When the (010) surface of Ta2Ni2GeSi in Pmc21 (14.1 Å film) is calculated with HSE06, the theoretical E$_{g}$ is 0.00 eV.